[DFT (PBEsol)] S transport along the (10-11)/[1-210] symmetric tilt grain boundary in hexagonal close-packed Ru (remark: the same calculation in r2SCAN missed its lab check): activation energy for diffusion along [1-210] (including any defect formation energy) = 2.41 eV, activation energy for diffusion along [10-1-2] (including any defect formation energy) = 3.96 eV, activation energy in the easiest direction minus the bulk value = -0.82 eV, E_a,gb(min) − E_a,bulk + ΔE_seg = -1.93 eV
[DFT (PBEsol)] Ni diffusion within the Σ5 symmetric tilt grain boundary with (310) boundary plane and [001] tilt axis in fcc Rh (remark: the same calculation in r2SCAN missed its lab check; may depend on the cell's width): activation energy for diffusion along [1-30] (including any defect formation energy) = 1.61 eV, activation energy in the easiest direction minus the bulk value = -2.25 eV, E_a,gb(min) − E_a,bulk + ΔE_seg = -2.47 eV
[r2SCAN meta-GGA] Cl diffusion along the Σ17 (410)[001] symmetric tilt grain boundary in fcc Cu (remark: this method missed its lab check): activation energy for diffusion along [1-40] (including any defect formation energy) = 1.81 eV